Calculated properties

r²SCAN run on H_i in low-density a-InGaZnO₄ (ρ = 4.75 g/cm³), H in a hydroxyl, charge state q = -1, hydroxyl O attached to Zn at 1.93 Å and to In at 2.06 Å, next O 2.22 Å from this H (remark: a learned potential made the glass; this method's wavenumbers just missed their lab check) finished: O-H stretching frequency in the harmonic approximation = 3609 cm-1, O–H bond length = 0.972 Å, q_Bader(H) = 0.61 e
r²SCAN run on amorphous 1:3:2 indium-gallium-zinc oxide, O atom (bonded to 1 Ga and 3 Zn; to 1 Ga and 2 Zn without the defect; 3.43 Å from the defect) at an O vacancy (charge +2; the missing O was bonded to 1 In, 1 Ga and 1 Zn; nearest metals Zn at 2.4 Å, In at 2.5 Å, Ga at 2.8 Å, Zn at 3.1 Å and Zn at 3.3 Å) (remark: such values missed their lab check; a learned potential made the glass) finished: C_Q(¹⁷O) = -2.66 MHz, electric field gradient asymmetry parameter = 0.49
transition-state theory on ωB97M-V//r2SCAN+rVV10 run on amorphous SiO₂ with 4.1 OH per 100 Å² of surface, reaction O-H* + Hf(MeCp)2Me2 → O-Hf(MeCp)2Me* + CH4 (Hf(MeCp)2Me2 = dimethylbis(methylcyclopentadienyl)hafnium) at a full inhibitor layer of bis(dimethylamino)dimethylsilane (bound by SiMe2(NMe2)2 + H* → SiC4H12N* + C2H7N; 2.1 per nm²), cell footprint 1.45 nm², gas pressure set to 10 Pa (remark: not checked against measurements; one patch of a glass that a learned potential made; the slab has a lower form; with estimated vibrations) finished: Arrhenius activation energy of the reaction from the adsorbed state at 250 °C = 1.48 eV, decadic logarithm of the rate coefficient in s⁻¹ for reaction out of the adsorbed state at 250 °C = -2.8, common logarithm of the rate coefficient for the reverse process (per second) at 250 °C = -7.4, lg of the reactive collision probability at the surface at 250 °C = -12.6
ωB97M-V without VV10//ωB97X-D3(BJ) run on gaseous PtF5, name: platinum pentafluoride finished: μ_tot = 1.63 D
RPBE on r2SCAN geometries run on an extra Ru atom in amorphous Ru50Ta50, relaxed from the largest voids, mean over sites (remark: not checked against measurements; a learned potential made the glass) finished: insertion energy relative to bulk Ru = 0.29 eV, solution energy at the easiest hop's saddle against bulk Ru = 1.34 eV
r2SCAN+rVV10//rev-vdW-DF2 run on the reaction cyclo[CCH(O)CHCHCHCH2]* → cyclo[CCH(O)CHCHCHCH]* + H* on Rh(211) (remark: not checked against measurements; the slab's lower magnetic state isn't used) finished: reaction energy relative to isolated adsorbed species, without coadsorbate interactions = -0.35 eV
LAK + Boltzmann transport with a constant mean free path run on TaNiP₂ [Pnma, orthorhombic], after r2SCAN structural relaxation, unit cell with b < a < c (remark: not checked against measurements) finished: three-axis average of the transverse orbital MR at a field-mean free path product of 100 T nm = 1.9 %, three-axis average of the transverse orbital MR at a field-mean free path product of 1000 T nm = 56 %, longitudinal orbital MR (three-axis average, field × mean free path = 100 T nm) = 0.99 %, longitudinal orbital MR (three-axis average, field × mean free path = 1000 T nm) = 25 %
ωB97M-V//ωB97X-D3(BJ) run on gaseous P(OH)2, name: dihydroxophosphorus (remark: not checked against measurements) finished: vertical ionization potential = 7.48 eV, first adiabatic ionization energy = 7.00 eV
harmonic transition-state theory on r2SCAN+rVV10//rev-vdW-DF2 run on reaction Ir(MeCp)(cod)* → Ir(cod)* + (MeCp)* on Ir(111) precovered with 0.6 (MeCp) per nm², 1.61 nm² cell, cod: 1,5-cyclooctadiene (remark: the same calculation in rev-vdW-DF2 missed its lab check on clean surfaces' barriers; the saddle is mainly another motion than the bond's breaking; may be too fast, as any rise to the separated fragments isn't counted) finished: log10 k_fwd (s⁻¹) at 200 °C = 3.1, log10 k_fwd (s⁻¹) at 300 °C = 4.9, log10 k_fwd (s⁻¹) at 400 °C = 6.2
r²SCAN run on amorphous 4:2:3 indium-gallium-zinc oxide, O atom (bonded to 1 In and 2 Ga; 2.56 Å from the defect) at an O vacancy holding one H (charge -1; as H on metal; the missing O was bonded to 3 In; nearest metals In at 1.7 Å, In at 2.1 Å, In at 2.3 Å, Ga at 3.0 Å and Zn at 3.1 Å) (remark: not checked against measurements; a learned potential made the glass; it may ionize in a larger cell; metals trap two of the electrons, and in HSE06 such forms are almost never as stable as charge +1; without the cell's charged background, about 0.2 eV higher per unit of positive charge; with the core hole its sign may differ) finished: O 1s binding energy shift in the initial-state approximation, relative to the O mean in the pristine film = 0.04 eV, ΔEB(O 1s, initial state) with respect to the same site in the defect-free cell = 0.14 eV
rev-vdW-DF2 run on dissociation of adsorbed NH into adsorbed H and N on Al/Sc-terminated Al₃Sc(111) (remark: not checked against measurements) finished: reaction energy relative to isolated adsorbed species, without coadsorbate interactions = 0.40 eV
r2SCAN+rVV10//rev-vdW-DF2 run on reaction 3 MoH2Cp2(g) + SiCl4(g) + 8 H2(g) → Mo3Si(s) + 3 CpH(g) + 15/2 C2H4(g) + 4 HCl(g) (remark: this method missed its lab check, putting depositions too far uphill) finished: reaction energy (electronic) = 2.16 eV, reaction free energy at 200 °C with each gas at 1 bar = -0.12 eV, reaction free energy at 300 °C with each gas at 1 bar = -0.81 eV, reaction free energy at 400 °C with each gas at 1 bar = -1.47 eV
HISS run on β-Si3N4 [P63/m], Re on Si's site, net spin 0 μB at charge -1 and 1 μB at charge -2, in a metastable form at charge -1 (remark: one charge is never the lowest (negative U); such values missed their lab check) finished: vertical optical emission energy, conduction band to defect, charge -1 before capture = 2.78 eV, vertical absorption energy for exciting an electron from the defect at charge -2 to the conduction band = 4.59 eV, vertical emission energy for radiative capture of a hole by the defect in charge state -2 = 2.04 eV, vertical hole photoionization energy of the defect in charge state -1 = 3.85 eV
r2SCAN+rVV10 run on NH₃ adsorbed on H-terminated Si(111), with one H on each top Si atom, 0.87 intact molecules per nm² (remark: not checked against measurements) finished: ΔE_ads (negative means binding) = -0.13 eV
GGA-PBEsol run on zincblende GaN with 8.33% of the cations replaced by Be and 8.33% of the anions by O, zero stress, one Ga₄₄Be₄N₄₄O₄ special quasirandom structure (SQS) (remark: not checked against measurements) finished: lattice parameter a = 4.456 Å
r2SCAN+rVV10 run on parallel bilayer of boron phosphide on MoS2 in AbA Ca stacking, atomic planes listed from the bottom, A/B/C for anions, layers strained to share one in-plane unit cell (remark: not checked against measurements) finished: valence-band maximum (VBM) at K vs. vacuum above the slab = -5.314 eV, share of the VBM partial charge density in layer 1 from the bottom = 5 %, share of the VBM partial charge density in layer 2 from the bottom = 95 %, CB edge position (K point) vs. top vacuum level = -4.285 eV, wavefunction weight on layer 1 from the bottom at the conduction band edge Ec = 100 %, wavefunction weight on layer 2 from the bottom at the conduction band edge Ec = 0.00 %